DFT results

- Au2Al2S3Se in C2: DFT-PBEsol reciprocal of the direction-averaged inverse hole effective mass 0.635 m_e, G_Hill 18.94 GPa, Young's modulus (Voigt–Reuss–Hill average) 50.60 GPa, polycrystalline Poisson's ratio ν (Hill average) 0.336, polycrystalline longitudinal elastic wave velocity vl 3.512 km/s
- cubic Sc4NO3 in Pm-3m, #221: DFT-r2SCAN dimensionless electron–phonon coupling λel-ph 0.564, electron mean free path at room temperature 5.461 nm
- L13 Pt3Cu: DFT (LDA) theoretical bandgap 0.00 eV
- orthorhombic Ba2PbF6 in Immm, #71: DD-RSH-CAM theoretical minimum direct band gap 9.343 eV
- trigonal In4Ga2P3As3 in P3m1, #156, under an applied pressure of 4 GPa: DFT-r2SCAN lowest optical phonon frequency at Γ (imaginary shown as negative) 30.24 1/cm
- tetragonal Ir3Ga2Al in P4/mmm, #123: DFT-r2SCAN lattice parameter along the a axis 3.014 angstrom, c-axis length 9.050 angstrom, mass density 15.01 g/cm^3, average nearest-neighbor distance ⟨dNN⟩ 2.608 angstrom
- KTlSeS in Ima2: DFT-r2SCAN ε∞ (isotropic average) 5.990, direction-averaged n(0) 2.447
- tetragonal ZrVBi in I4/mmm, #139: HSE12s net magnetic moment μ 0.23 μB per atom
- cubic Mg6ZrTe8 in Fm-3m, #225: DFT-r2SCAN formation enthalpy -0.98 eV/atom
- monoclinic HfSSe in C2/m, #12: optPBE-vdW (remark: without LO-TO splitting) highest Γ-point phonon frequency 302 1/cm
- rhombohedral CaZnSbH in R-3m, #166: DFT (LDA) reciprocal of the direction-averaged inverse hole effective mass 0.152 m_e
- hexagonal CaCdSn in P6_3mc, #186, with the lattice vectors of SrCdSn: WC lowest optical phonon frequency at Γ (imaginary shown as negative) 64.46 1/cm
- tetragonal VRu2Zn in P4/mmm, #123, -1.5% [110] uniaxial strain: PET-MAD-S 1.6 (machine-learned potential) elastic strain energy 2.493 meV/atom, stress along the uniaxial loading direction (positive for tension) -3.859 GPa
- tetragonal La3FeSb in P4mm, #99: PET-OMat-S (machine-learned potential) (remark: without LO-TO splitting) highest Γ-point phonon frequency 159 1/cm
- WC-type tungsten mononitride, under +1.8% shear between [1-100] and [11-20]: PET-OMat-S (machine-learned potential) lowest optical phonon frequency at Γ (imaginary shown as negative) 328.9 1/cm
- cubic Hf4C in Pm-3m, #221: DFT (LDA) volume 17.9 Å³ per atom
- tetragonal ordered LaW2Si0.5Ge1.5C in I4mm, #107: DFT-PBEsol volume 16.5 Å³ per atom
- monoclinic Sr4MnPdO6 in C2/m, #12: DFT-HSE06 (remark: doubtful) bulk elastic modulus 100 GPa
- monoclinic thallium hafnium bromide in C2/m, #12: GAM formation enthalpy -1.24 eV/atom
- hexagonal BaRh3Al2 in P6/mmm, #191: PBEsol+DMFT maximum long-time d-shell magnetic moment in the paramagnetic phase 0.051 μ_B, instantaneous d-shell moment (maximum over sites) 1.073 μ_B, ratio of the quasiparticle effective mass to the band mass 1.085
- orthorhombic Sr2AgAuPd2Si4 in C222, #21: SevenNet-l3i5 (machine-learned potential) volume 19.5 Å³ per atom
- tetragonal Ni3Ga2Al in P4/mmm, #123: optB86b-vdW electronic DOS in a window of about ±0.4 eV centered on the Fermi energy 0.465 states/eV per atom
- tetragonal Ti2Nb2C3 in I4/mmm, #139: vdW-DF-cx volume 12.1 Å³ per atom
- L12 PdCu3 in Pm-3m, #221, under an applied pressure of 3 GPa: DFT-PBEsol (remark: without LO-TO splitting) highest Γ-point phonon frequency 258 1/cm